Calculated properties

At the rVV10 level, 4Ha-tantalum diselenide shows an electronic DOS in a window of about ±0.4 eV centered on the Fermi energy of 0.677 states/eV per atom.
According to vdW-DF-cx, a neutral Mg antisite on the Al site in Mg2TaAlB8 (P6/mmm, No. 191) (48-atom cell) has an electronic DOS in a window of about ±0.4 eV centered on the Fermi energy of 0.167 states/eV per atom.
At the HISS level, the (10-10) surface of PtAu (P63/mmc) (12.1 Å film) shows an electronic DOS in a window of about ±0.4 eV centered on the Fermi energy of 0.448 states/eV per atom.
According to MS1, a Sn dopant on a Ge site in Cu7Ge (Fm-3m, No. 225) (1 in 4) (remark: doubtful) has an electronic DOS in a window of about ±0.4 eV centered on the Fermi energy of 0.303 states/eV per atom.
According to TM, Ti substituting for Bi (site 2 of 2) in CuBi4Te7 (P-3m1) (1 in 12) has an electronic DOS in a window of about ±0.4 eV centered on the Fermi energy of 0.517 states/eV per atom.
According to hybrid DFT (HSE06), a neutral vacant Ge site in AuGeAs2 (I-42d, No. 122) (32-atom cell) has an electronic DOS in a window of about ±0.4 eV centered on the Fermi energy of 0.412 states/eV per atom.
At the DFT-LDA level, a Sb dopant on a Si site (next to 2 Si and 6 Zr) in ZrSi2 (zirconium disilicide) (C2/c, No. 15) (1 in 20) shows an electronic DOS in a window of about ±0.4 eV centered on the Fermi energy of 0.319 states/eV per atom.
At the hybrid DFT (HSE06) level, a Sc dopant on a Zr site in Zr2Ir6B (P4/mmm, No. 123) (1 in 8) shows an electronic DOS in a window of about ±0.4 eV centered on the Fermi energy of 0.277 states/eV per atom.
At the r2SCAN-L level, a Bi dopant on a Sb site in Pt5SnSb (P4/mmm, No. 123) (1 in 4) shows an electronic DOS in a window of about ±0.4 eV centered on the Fermi energy of 0.395 states/eV per atom.
According to hybrid DFT (HSE06), the neutral H interstitial in RbMnP (P4/nmm, No. 129) (24-atom cell) has an electronic DOS in a window of about ±0.4 eV centered on the Fermi energy of 0.398 states/eV per atom and a spin polarization near E_F of 28.63 %.
At the DFT (r2SCAN) level, a W dopant on a Mo site in Hf2MoFe3 (R-3m, No. 166) (1 in 4) (remark: not the ground state) shows an electronic DOS in a window of about ±0.4 eV centered on the Fermi energy of 0.668 states/eV per atom, a spin polarization near E_F of 19.98 %, a total spin magnetic moment of the cell of 21.17 Bohr magnetons and a highest spin magnetic moment among all atomic sites of 2.410 Bohr magnetons.
At the hybrid DFT (HSE06) level, Li5AgCu (Imm2, No. 44) shows an electronic DOS in a window of about ±0.4 eV centered on the Fermi energy of 0.316 states/eV per atom.